Simulation summary

BOC(CH3)(CHC(CH3)(O))_ad → acac_ad + B_ad on rhodium (211) (acac: acetylacetonate) was studied in rev-vdW-DF2 (remark: not checked against measurements), where its reaction energy for separately adsorbed reactants and products equals 0.46 eV.